Calculated properties

Task: estimate the derived from the study of a defect (r2SCAN, against HSE06's band edges), and from the study of self-trapping (r2SCAN, with the carrier's self-interaction removed) result for Sc2WO6 in P321.
Answer: ΔE for replacing h⁺ with H⁺ -1.91 eV

Q: What does derived from the study of a defect (r2SCAN, against HSE06's band edges), and from the study of self-trapping (r2SCAN, with the carrier's self-interaction removed) give for zircon-type HfSiO<sub>4</sub>?
A: The ΔE for replacing h⁺ with H⁺ is -1.47 eV.

Task: estimate the derived from the study of a defect (r2SCAN, against HSE06's band edges), and from the study of self-trapping (r2SCAN, with the carrier's self-interaction removed) result for ScNbSi<sub>2</sub>O<sub>8</sub> in I-4m2.
Answer: ΔE for replacing h⁺ with H⁺ -1.62 eV

Q: What does derived from the study of a defect (r2SCAN, against HSE06's band edges), and from the study of self-trapping (r2SCAN, with the carrier's self-interaction removed) give for K3Er2(PO4)3 in C2/c?
A: The ΔE for replacing h⁺ with H⁺ is -0.94 eV.

Task: estimate the derived from the study of a defect (r2SCAN, against HSE06's band edges), and from the study of self-trapping (r2SCAN, with the carrier's self-interaction removed) result for MgZr<sub>3</sub>Sn<sub>3</sub>O<sub>13</sub> in P6<sub>3</sub>.
Answer: ΔE for replacing h⁺ with H⁺ -1.92 eV

Q: What does derived from the study of a defect (r2SCAN, against HSE06's band edges), and from the study of self-trapping (r2SCAN, with the carrier's self-interaction removed) give for interstitial hydrogen in RbGa<sub>3</sub>O<sub>5</sub> in Pbcm?
A: The ΔE for replacing h⁺ with H⁺ is -1.46 eV.

Q: What does derived from the study of a defect (r2SCAN, against HSE06's band edges), and from the study of self-trapping (r2SCAN, with the carrier's self-interaction removed) give for ferroelectric LiNbO<sub>3</sub>?
A: The ΔE for replacing h⁺ with H⁺ is -1.89 eV.

Q: What does derived from the study of a defect (r2SCAN, against HSE06's band edges), and from the study of self-trapping (r2SCAN, with the carrier's self-interaction removed) give for spinel Na<sub>2</sub>WO<sub>4</sub>?
A: The ΔE for replacing h⁺ with H⁺ is -1.27 eV.

Q: What does derived from the study of a defect (r2SCAN, against HSE06's band edges), and from the study of self-trapping (r2SCAN, with the carrier's self-interaction removed) give for BaTi<sub>3</sub>O<sub>7</sub> in P2<sub>1</sub>/m?
A: The ΔE for replacing h⁺ with H⁺ is -1.62 eV.

Task: estimate the derived from the study of a defect (r2SCAN, against HSE06's band edges), and from the study of self-trapping (r2SCAN, with the carrier's self-interaction removed) result for monazite-type LaVO<sub>4</sub>.
Answer: ΔE for replacing h⁺ with H⁺ -1.86 eV